With rev-vdW-DF2, we obtain for Si2Cl6 dissociation (Si2Cl6* → 2 SiCl3*) on the Si termination of PtSi(011) (b < a < c setting) (remark: DFT didn't follow the whole path) a stretched Si–Si distance of the dissociating bond in the transition state of 2.40 Å, a magnitude of the TS imaginary frequency with the slab atoms held fixed of 39 cm-1, a Bader charge on the adsorbate in the transition state (net) of -0.33 e and a zero-point vibrational energy correction to the forward reaction barrier of -0.03 eV.